First-principles data

Crystal  Symmetry  System  Theory  Remark  Result
BiSbTe3  R3m  sheet, 1 layer  PBE0@PBE  doubtful  ionization energy 5.64 eV
Cs$_2$PdHgI$_6$  I4/mmm, #139  -  DFT-PBE  -  volume 44.9 Å³/atom